DFT results

At the r2SCAN meta-GGA level, Al4 Au3 Ge1 La2 (space group No. 115) (under uniaxial strain of -3% in the [100] direction, other dimensions fixed) shows an electronic density of states near the Fermi level (within about 0.2 eV) of 0.348 states/eV per atom, a strain energy of 9.038 meV/atom and a σ_uniaxial (tensile > 0) of -4.979 GPa.
At the DFT (PBEsol) level, Ge4 Mo1 W1 (space group No. 65) (at 8 gigapascals) shows an electronic density of states near the Fermi level (within about 0.2 eV) of 0.237 states/eV per atom.
At the HISS level, Fe1 Mn1 Zn4 (space group No. 71) shows an electronic density of states near the Fermi level (within about 0.2 eV) of 0.187 states/eV per atom, a degree of spin polarisation around E_F of -18.61 % and a maximum spin magnetic moment on a single atom of 4.167 μ_B.
At the r2SCAN meta-GGA level, Au1 Sb2 Si4 (space group No. 12) shows an electronic density of states near the Fermi level (within about 0.2 eV) of 0.291 states/eV per atom.
At the r2SCAN meta-GGA level, Ni3AgSn3 (space group Cm) shows an electronic density of states near the Fermi level (within about 0.2 eV) of 0.483 states/eV per atom.
At the DFT (PBEsol) level, Cu5 Ni3 (space group No. 99) (uniaxially strained by +2% along [110]) shows an electronic density of states near the Fermi level (within about 0.2 eV) of 0.961 states/eV per atom, a strain energy of 2.301 meV/atom and a σ_uniaxial (tensile > 0) of 3.297 GPa.
At the vdW-DF2 level, Ag1 Cu1 Ir4 (space group No. 38) (uniaxially strained by -1.2% along [010]) shows an electronic density of states near the Fermi level (within about 0.2 eV) of 1.205 states/eV per atom.
At the MS2 level, Au2 Ce1 Si2 (space group No. 139) shows an electronic density of states near the Fermi level (within about 0.2 eV) of 0.967 states/eV per atom, a degree of spin polarisation around E_F of 73.53 % and a maximum spin magnetic moment on a single atom of 0.867 μ_B. Experiment gives it an ordered moment of 1.29 μB (for Ce, neutron diffraction).
According to TM, Bi2Te3-type In2Te3 (at 2 gigapascals) has an electronic density of states near the Fermi level (within about 0.2 eV) of 0.238 states/eV per atom.
According to DFT (PBEsol), Pd7 Pt1 (space group No. 65) (uniaxially strained by -1.5% along [001]) has an electronic density of states near the Fermi level (within about 0.2 eV) of 2.089 states/eV per atom, a strain energy of 1.090 meV/atom and a σ_uniaxial (tensile > 0) of -1.362 GPa.
At the DFT (PBEsol) level, Sc2Mn2CSi2 (space group C2/m) (no spin) shows an electronic density of states near the Fermi level (within about 0.2 eV) of 0.816 states/eV per atom and a total energy relative to the ferromagnetically initialized calculation of 17.27 meV per Mn atom.
At the r2SCAN meta-GGA level, Fe4 Ni1 Pd3 (space group No. 139) shows an electronic density of states near the Fermi level (within about 0.2 eV) of 0.574 states/eV per atom, a degree of spin polarisation around E_F of -55.45 % and a maximum spin magnetic moment on a single atom of 3.088 μ_B.
At the MS-B86bl level, Pd2 Pt1 Tl1 (space group No. 123) ((001) in-plane biaxial strain of +1.6%, no out-of-plane cell relaxation) shows an electronic density of states near the Fermi level (within about 0.2 eV) of 0.882 states/eV per atom and a mean Fermi velocity ⟨v_F⟩ of 3.228 10⁵ m/s.
According to DFT-LDA, A15 V3Pt (space group No. 223) (biaxially strained by +1% in the (001) plane) has an electronic density of states near the Fermi level (within about 0.2 eV) of 1.492 states/eV per atom.
At the PBEsol+SOC level, Fe7 Ni2 (space group No. 164) shows an electronic density of states near the Fermi level (within about 0.2 eV) of 1.162 states/eV per atom, a maximum spin magnetic moment on a single atom of 2.608 μ_B and a maximum absolute local orbital moment of 0.060 μ_B.
At the DFT (PBEsol) level, Hf1 Mo1 N2 (space group No. 187) (at 12 gigapascals) shows an electronic density of states near the Fermi level (within about 0.2 eV) of 0.363 states/eV per atom.
According to MS-PBEl, Al1 Co1 V2 (space group No. 71) has an electronic density of states near the Fermi level (within about 0.2 eV) of 0.571 states/eV per atom and a mean Fermi velocity ⟨v_F⟩ of 2.998 10⁵ m/s.
According to DFT-LDA, ZnSbAs (space group P3m1) (-1.5% biaxial strain in the (0001) plane) has an electronic density of states near the Fermi level (within about 0.2 eV) of 0.358 states/eV per atom and a mean Fermi velocity ⟨v_F⟩ of 9.706 10⁵ m/s.
According to DFT (PBEsol), Pt1 Sr1 Zn4 (space group No. 187) has an electronic density of states near the Fermi level (within about 0.2 eV) of 0.520 states/eV per atom.
At the HSE06+D3(BJ) level, In3 Se4 (space group No. 166) (at 1 gigapascals) shows an electronic density of states near the Fermi level (within about 0.2 eV) of 0.146 states/eV per atom.
At the LAK level, Cd1 Ga1 Mg1 Ti1 (space group No. 47) shows an electronic density of states near the Fermi level (within about 0.2 eV) of 0.434 states/eV per atom and a mean Fermi velocity ⟨v_F⟩ of 4.622 10⁵ m/s.
According to SCAN, Au1 Sn2 Sr1 (space group No. 63) has an electronic density of states near the Fermi level (within about 0.2 eV) of 0.323 states/eV per atom.
According to DFT (PBEsol), Co3 Cu1 Mo3 (space group No. 160) (at 4 gigapascals) has an electronic density of states near the Fermi level (within about 0.2 eV) of 1.073 states/eV per atom, a degree of spin polarisation around E_F of -3.82 % and a maximum spin magnetic moment on a single atom of 0.797 μ_B.
At the DFT (PBEsol) level, Co2Ga2Sn (space group P-3m1) shows an electronic density of states near the Fermi level (within about 0.2 eV) of 0.721 states/eV per atom, a VRH shear modulus G of 61.96 GPa, a Young's modulus (Voigt–Reuss–Hill average) of 162.7 GPa, a single-crystal elastic constant C11 of 231.4 GPa, a single-crystal elastic constant C12 of 107.8 GPa and a single-crystal elastic constant C13 of 83.78 GPa.